crystal; case; functional; interatomic N-Si distance in the activated complex (bond made by the reaction) [Å]; interatomic Si-F distance in the activated complex (bond made by the reaction) [Å]; interatomic Si-N distance in the activated complex (bond cleaved by the reaction) [Å]; interatomic F-Si distance in the activated complex (bond cleaved by the reaction) [Å]; lower bound on the magnitude of the transition-state imaginary frequency [1/cm]
β-Si3N4(0001) at a coverage of 6.0 F nm⁻² plus 6.0 NH nm⁻²; ligand transfer F* + Si(CH3)3(NMe2) → NMe2* + SiF(CH3)3, which hands NMe2 to a top Si atom (originally bonded to 3 N and 1 F), 1.50 nm^2 surface supercell; r2SCAN+rVV10; 1.92; 1.82; 2.04; 2.28; 144